kesterite Cu2ZnSnSe4 (I-4) (+0.5% biaxial strain in the (100) plane) was studied in r2SCAN+rVV10, where its energy relative to the unstrained structure equals 0.255 meV atom⁻¹ and its avg. in-plane stress (+ = tension) equals 0.358 GPa.
Within SevenNet-l3i5 (machine-learned potential), ordered HgSe$_{0.4}$Te$_{0.6}$ (R3m, no. 160) (+1.5% uniaxial strain along [1-100], other dimensions held) is found to have an energy relative to the unstrained structure of 1.399 meV atom⁻¹ and a uniaxial stress (+ tensile, − compressive) of 0.862 GPa.
Ag$_2$GeMgSe$_4$ (I$\bar{4}$, no. 82) (+1.6% uniaxial strain along [100], other dimensions held) was studied in r2SCAN+D3(BJ)-ATM, where its energy relative to the unstrained structure equals 1.320 meV atom⁻¹ and its uniaxial stress (+ tensile, − compressive) equals 1.037 GPa.
Pd$_2$Ti (I4/mmm, no. 139) (+1% uniaxial strain along [100]) was studied in DFT (LDA) (remark: doubtful), where its energy relative to the unstrained structure equals -1.700 meV atom⁻¹.
Within r2SCAN+rVV10, C (R$\bar{3}$m, no. 166) (+3.6% shear strain between [1-100] and [0001]) (remark: doubtful: the cell may not be fully relaxed) is found to have an energy relative to the unstrained structure of -0.263 meV atom⁻¹ and a τ$_{shear}$ of -0.140 GPa.
rutile O$_2$Sn (P4$_2$/mnm, no. 136) (+1.2% uniaxial strain along [001]) was studied in DFT (LDA), where its energy relative to the unstrained structure equals 1.570 meV atom⁻¹ and its uniaxial stress (+ tensile, − compressive) equals 3.673 GPa.
KN$_3$ (R$\bar{3}$m, no. 166) (+2.25% shear strain between [1-100] and [11-20]) was studied in PET-OMat-S+D3(BJ) (machine-learned potential), where its energy relative to the unstrained structure equals 0.195 meV atom⁻¹ and its τ$_{shear}$ equals 0.141 GPa.
Br$_6$IrLiRb$_2$ (P$\bar{3}$m1, no. 164) (+1.2% biaxial strain in the (11-20) plane) was studied in PET-OMat-S (machine-learned potential), where its energy relative to the unstrained structure equals 0.538 meV atom⁻¹ and its avg. in-plane stress (+ = tension) equals 0.213 GPa.